Computed values

* fluorite CoSi$_2$ Σ9 (221)[1$\bar{1}$0] symmetric tilt grain boundary with Cl replacing Co, 0.79 solute atoms per nm²: PBEsol (remark: not checked against measurements; the solute's site lies off the boundary plane) E$_{seg}$ (best site, relative to the matching site in bulk CoSi$_2$, negative if bound) -0.07 eV